Calculations on BaLaThCu3Bi4 (space group Cc) (temperature: 300, bands: hse06, carriers: holes, doping: 19) with AMSET without the carriers' screening of phonons (r2SCAN's bands fitted to HSE06's, with spin-orbit coupling) yield a Seebeck coefficient with 10¹⁹ holes per cm³ at 300 K by AMSET of 324 μV/K, a peak power factor with holes at 300 K by AMSET of 43.6 μW/(cm K²), a peak power factor with holes at 300 K by AMSET along the best axis of 47.9 μW/(cm K²), a ratio of the best axis's peak power factor with holes at 300 K by AMSET to the worst axis's at that doping of 1.2 and a peak figure of merit with holes at 300 K for an assumed lattice of 0.73. With AMSET without the carriers' screening of phonons (r2SCAN's bands fitted to HSE06's, with spin-orbit coupling), we obtain for Te$_{7}$Se$_{2}$ (space group P2/c) (temperature: 300, bands: hse06, carriers: holes, doping: 19) a Seebeck coefficient with 10¹⁹ holes per cm³ at 300 K by AMSET of 388 μV/K. Calculations on AuSbTe (space group P2$_{1}$2$_{1}$2$_{1}$) with AMSET without the carriers' screening of phonons (r2SCAN's bands fitted to HSE06's, with spin-orbit coupling) yield a Seebeck coefficient with 10¹⁹ holes per cm³ at 300 K by AMSET of 217 μV/K, a rate at which polar phonons scatter holes in the pure crystal at 300 K of 6.3 per ps, a share of polar phonons in the pure crystal's scattering of holes at 300 K of 59 % and a conductivity with 10¹⁹ holes per cm³ at 300 K by AMSET of 436 S/cm. With AMSET in r2SCAN with spin-orbit coupling, we obtain for SrTi$_{2}$O$_{5}$ (space group Cmcm) (temperature: 300, carriers: holes, doping: 19) a Seebeck coefficient with 10¹⁹ holes per cm³ at 300 K by AMSET of 388 μV/K.